formula, symmetry, system, measured, method, calculated band gap [eV]
Ni4IrCu2, C2/m, -, -, HSE12s, 0.0
Hg3Sn3Se4Te2, C2/m, -, -, GGA-PBEsol, 0.0
AlAs2GaN4, I-4, -, -, TASK, 0.0
BaIn6Si2, P4/mmm, constrained to the BaIn6Al2 lattice, -, r²SCAN, 0.0
MgSbTe2I, C2/m, -, -, r2SCAN+D3(BJ), 1.5
Au5Zn4Ge, P4/mmm, at 16 GPa, -, HISS, 0.0
Pt2PdSe6, P-31m, "P-31m configuration, 33% heteroatomic pairs", -, DFT-LDA, 0.0
LaRuSi2, Cmcm, -, -, vdW-DF3-opt2, 0.0
C12H12N2Te2, P-1, -, -, DSH, 3.3
TaGeNi12Ga2, I4/mmm, under biaxial strain of -3% in the (001) plane, -, r²SCAN, 0.0
AuAl, P21/m, -, "band gap 0 eV (monoclinic B31, metallic, no gap)", r2SCAN+rVV10, 0.0
SrAgTeBr, P4/nmm, on the lattice of SrAgTeCl, -, PBEsol+D3(BJ), 1.6
La2Cu2AlInGa4, Pmm2, "+1.5% equibiaxial strain in (100), other strain components zero", -, HSE, 0.0
HgSnSeTe, P63mc, -, -, r2SCAN+rVV10, 0.4
In2Ga3Al2P7, R3m, +1.5% uniaxial strain along [1-100], -, r²SCAN, 1.4
TlNaCdS2, P2/c, -, -, GGA-PBEsol, 1.5
Ti2WSe6, C2/m, -, -, r2SCAN+rVV10, 0.0
Ta4Ga3Al, Pmm2, +1.5% uniaxial strain along [001], -, HSE, 0.0
La2PdZnO6, R-3, -, -, HSE, 3.2
Na2H16SO12, P-1, -, -, DD-RSH-CAM, 10.7
Nb3CrC2N2, P3m1, -, -, GGA-PBEsol, 0.0
NbMo2S4Se2, P3m1, -, -, HSE06+D3(BJ), 0.0
Hf3SnSe7Te, P3m1, "+2.4% equibiaxial strain in (0001), other strain components zero", -, HSE, 0.0
BaAgLiSe2, Cmme, -, -, DFT-LDA, 1.2